Calculated properties

Formula	Symmetry	Functional	Remark	Result
LiScSnPbO6	R3	DFT-LDA	doubtful	m_h* (harmonic average over directions) 2.444 m_0
Pd2RbCs3TeSe3	No. 1	vdW-DF3-opt2	-	m_h* (harmonic average over directions) 1.153 m_0; Cs3RbPd2Te4–Cs3RbPd2Se4 mixing energy (C2 endmembers as reference) 9.067 meV atom⁻¹